| compound | case | method | remark | result |
|---|---|---|---|---|
| gaseous O2 | name: oxygen | ωB97M-V//ωB97X-D3(BJ) | - | spin multiplicity of the ground state 3 |
| a-InGaZnO₄ cooled at a rate of 270 × 10¹² K/s | O atom (bonded to 1 In and 2 Ga; 3.47 Å from the defect) at interstitial H (charge -1; as H on metal; nearest metals In at 1.8 Å, Zn at 2.0 Å, Zn at 2.5 Å, Ga at 3.2 Å and Zn at 3.2 Å) | LAK on r2SCAN geometries | such values missed their lab check; a learned potential made the glass; usually not the lowest form at this charge; includes a lasting rearrangement of the glass; the sign means little, as η is near 1 | nuclear quadrupole coupling constant C_Q of ¹⁷O -4.16 MHz |
| amorphous InGaZnO_x (In/Ga/Zn molar ratio 1/3/2) | O atom (bonded to 1 In and 3 Zn; 2.38 Å from the defect) at interstitial H (charge +1; as a hydroxyl; nearest metals Ga at 2.4 Å, Zn at 2.5 Å, Zn at 2.8 Å, Zn at 2.9 Å and Zn at 2.9 Å) | HSE06 on r2SCAN geometries | such values missed their lab check; a learned potential made the glass; the sign means little, as η is near 1 | nuclear quadrupole coupling constant C_Q of ¹⁷O 1.93 MHz |
| β-Si₃N₄(0001) with mixed OH/NH termination (6.0 and 6.0 groups per nm², respectively) | (2,4-dimethylpentadienyl)(ethylcyclopentadienyl)ruthenium adsorbed, in-plane cell area 1.50 nm², pressure of the gas 10 Pa | transition-state theory on rev-vdW-DF2//r2SCAN+rVV10 | not checked against measurements; the slab has a lower form | common logarithm of the fraction of sites occupied by the intact molecule at equilibrium at 250 °C, disregarding reactions -6.7 |
| gas-phase dissociation ZnEt(OEt) → Zn(OEt) + C2H5 | - | CCSD(T)//ωB97X-D3(BJ) | not checked against measurements | BDE at 0 K 3.08 eV |
| gaseous RhCp(CNMe) | name: (cyclopentadienyl)(methyl isocyanide)rhodium | PBE0-D3(BJ)//ωB97X-D3(BJ) | the singlet is spin-contaminated, so the true gap may differ much; a ground state's spin is unsure | singlet–triplet electronic energy gap (ES − ET) 0.06 eV |
| Ge dangling bond with two Ge and one O back bonds near the Ge(001)/GeO₂ interface | distance from interface 1 into the Ge: 0.8 Å | TASK | one site in one model; the same calculation in HSE06 failed its lab check on Si and SiC | effective correlation energy U_eff at charge state 0 0.50 eV |
| gas-phase dissociation SnH3(OiPr) → SnH2(OiPr) + H | - | B2GP-PLYP-D3(BJ)//ωB97X-D3(BJ) | not checked against measurements | BDE at 0 K 3.04 eV |
| hexagonal GaN | tantalum at the gallium position, net charge +2 e | r²SCAN | - | N Bader charge averaged over 4 atoms located 1.9 Å from the center of the defect -1.60 e; QTAIM charge of a single N atom 3.2 Å away from the defect centre -1.62 e; Ga Bader charge averaged over 3 atoms located 3.2 Å from the center of the defect 1.62 e; Ga Bader charge averaged over 9 atoms located 3.3 Å from the center of the defect 1.62 e |
| CH₃ overlayer on Mo(321) | simulation cell of 1.11 nm² in the surface plane | rev-vdW-DF2 | - | eΦ at an adsorbate coverage of 0.9 per nm² 4.29 eV; Δq_Bader per adsorbate (mean, negative for electron gain) at 0.9 nm⁻² -0.46 e; eΦ at an adsorbate coverage of 3.6 per nm² 3.91 eV; Δq_Bader per adsorbate (mean, negative for electron gain) at 3.6 nm⁻² -0.51 e; eΦ at an adsorbate coverage of 5.4 per nm² 3.72 eV; Δq_Bader per adsorbate (mean, negative for electron gain) at 5.4 nm⁻² -0.50 e |
| Pca2_1 HfO₂ (111) slab in vacuum (5 cation layers) | c-axis polarization, per 45 Å² cell: 2 extra F⁻ on the positive side, 2 F in place of O on the negative side | r2SCAN+rVV10 | not checked against measurements | ⟨q_Bader⟩ of cations in cation layer 1 (numbered from the surface that P points to) 2.66 e; ⟨q_Bader⟩ of cations in cation layer 2 (numbered from the surface that P points to) 2.66 e; ⟨q_Bader⟩ of cations in cation layer 3 (numbered from the surface that P points to) 2.66 e; ⟨q_Bader⟩ of cations in cation layer 4 (numbered from the surface that P points to) 2.66 e; ⟨q_Bader⟩ of cations in cation layer 5 (numbered from the surface that P points to) 2.66 e |
| crystalline SiO₂ in the α-cristobalite form, (101) face, with 4.9 F atoms/nm² | ligand transfer F* + BCl3 → Cl* + BFCl2, which hands Cl to a top Si atom (originally bonded to 3 O and 1 F), lateral cell area of 1.63 nm² | transition-state theory on RPBE//r2SCAN+rVV10 | r2SCAN+rVV10 missed its lab check on barriers | log10 of the pseudo-first-order rate constant in s⁻¹ per free site, from the gas at 1 Torr and 150 °C -20.9; log10 of the pseudo-first-order rate constant in s⁻¹ per free site, from the gas at 1 Torr and 250 °C -16.8; log10 of the pseudo-first-order rate constant in s⁻¹ per free site, from the gas at 1 Torr and 350 °C -13.9 |
| surface reaction Hf(NH₃)Cl₂_ads → Hf(NH₂)Cl₂_ads + H_ads on HfN(100), Hf/N termination | - | rev-vdW-DF2 | this method puts whole depositions too far uphill; the program warned about an electronic state | reaction energy with each species adsorbed separately -0.90 eV |
| a-SiOₓ (x = 1.75, Si₄₀O₇₀ model) | reaction Si-O + HF → Si-F + H-O of one molecule with one Si-O bond, site selected as typical, Si–O distance 1.62 Å, first shell of 4 O for the attacked Si and 2 Si for the leaving O, Si–O–Si = 135° | transition-state theory on r2SCAN+rVV10 | not checked against measurements; the glass is a bond-switching model; the attacked bond doesn't fully break; a higher saddle may lie on the way; no tunnelling or back reaction | pre-exponential factor including the ZPE term at 25 °C (log10 of the value in s⁻¹) 12.2; log10 of the rate constant in s⁻¹ from the pre-reaction complex at 400 °C 0.8; log₁₀ of the pseudo-first-order rate constant per bond in s⁻¹, in equilibrium with gas at 1 bar and 400 °C -2.4; pre-exponential factor including the ZPE term at 400 °C (log10 of the value in s⁻¹) 11.8; log10 of the rate constant in s⁻¹ from the pre-reaction complex at 900 °C 5.3; log₁₀ of the pseudo-first-order rate constant per bond in s⁻¹, in equilibrium with gas at 1 bar and 900 °C 0.9 |
| surface reaction Al(CH₃CH(CH₂)CH₃)F(ads) → AlF(ads) + CH₃CH(CH₂)CH₃(ads) on Al-terminated γ-TiAl(110) | - | RPBE//rev-vdW-DF2 | this method puts whole depositions too far uphill | reaction energy with each species adsorbed separately 0.48 eV |
| bare Ir(111) | Cl atom (bonded to 3 Ir of the surface) of reacted SnCl4 (split into Cl3Sn (on Ir) and Cl (on Ir)), coverage 0.98 per nm² | r2SCAN+rVV10 | other products may be lower | shortest Cl–Ir_surf bond distance 2.49 Å; Cl-Ir bond length to surface (max) 2.50 Å; height along the surface normal, measured from the adsorbate-free slab's topmost heavy atom 1.9 Å |
| CF₂ on unpassivated, bare Al(111) | molecular adsorption, coverage 0.91 nm⁻² | vdW-DF2 | the same calculation in r2SCAN+rVV10 missed its lab check; at best metastable, as a reacted form is lower in r2SCAN+rVV10 | E_slab+ads − E_slab − E_ads,free -1.60 eV |
| amorphous Zr2Al2O7 | reaction Zr-O + H2O → Zr-OH + H-O of one molecule with one Zr-O bond, at one 2.28 Å bond picked as typical, with the attacked Zr bonded to 8 O, and the leaving O to 2 Al and 2 Zr at angles of 99°, 102° and 135° to the bond | r2SCAN on r2SCAN+rVV10 geometries | the same calculation in r2SCAN+rVV10 missed its lab check on reaction energies; a learned potential made the glass; other bonds change too; the search is unsure in glasses with a metal; the attacked bond doesn't fully break | reaction energy ΔE referenced to the isolated molecule and the bare glass, negative if favorable 1.76 eV |
| amorphous InGaZnO_x (In/Ga/Zn molar ratio 1/4/1) | O atom (bonded to 1 In and 2 Ga at 1.82 to 2.11 Å), sample 2, generated by quenching, no defect introduced | LAK on r2SCAN geometries | such values missed their lab check; a learned potential made the glass | nuclear quadrupole coupling constant C_Q of ¹⁷O 3.22 MHz |
| pristine Ru(0001) | tricarbonyl(trimethylenemethane)ruthenium adsorbed on a full inhibitor layer of trimethoxy(propyl)silane (bound by Si(nPr)(OMe)3 → SiC6H15O3* + ½ H2; 1.9 per nm²), lateral cell area: 1.57 nm² | rev-vdW-DF2//r2SCAN+rVV10 | not checked against measurements | ΔE_ads for the molecularly adsorbed state (negative = stable) -0.41 eV |
| RhF* → Rh* + F* on I-precovered Rh(111) (4.0 I/nm²) | simulation cell of 1.01 nm² in the surface plane | optB88-vdW//rev-vdW-DF2 | the same calculation in rev-vdW-DF2 missed its lab check on clean surfaces' barriers; the saddle has no imaginary mode on a rigid slab | activation energy from the adsorbed reactant 0.39 eV; reverse barrier height, Eb,rev, from products at infinite separation on the surface 0.24 eV; transition-state destabilisation relative to the clean surface, both energies referenced to the gas (positive = less stable) -0.25 eV |
| hydroxylated α-Al₂O₃(0001) surface with 15.3 bridging OH groups per nm² | C atom (in C8H10O2Ru; bonded to 3 H and C; one of 2 alike) of the adsorbed product of the step Ru(dmbd)(CO)3 → Ru(dmbd)(CO)2* + CO (dmbd = 2,3-dimethylbutadiene), adsorbed at an areal density of 0.73/nm² | r2SCAN ΔSCF on r2SCAN+rVV10 geometries | its lab check passed, but had no case like this; the product may have lower forms | C 1s core-electron binding energy (CEBE) from the adsorbate-free substrate's vacuum level on a scale anchored to one measured line 289.84 eV |
| diamond-cubic Ge | substitutional oxygen impurity, most stable geometry for each charge state | DD-r2SCAN | - | P_min (q = 0), lowest principal value of the elastic dipole tensor Pij (P > 0 for expansion) -11.2 eV; middle principal value of the elastic dipole tensor Pij at q = 0 (positive = expands the crystal) -10.8 eV; highest principal component of the elastic dipole tensor, P_max (charge state 0, positive for expansion of the host) 4.0 eV |
| interstitial H in amorphous Ga-Zn oxide (Ga:Zn = 1:1) | mean over O sites bonded to 2 Ga + 1 Zn | r²SCAN | a learned potential made the glass; not checked against measurements | ΔE relative to the O-site average, q = +1 0.01 eV |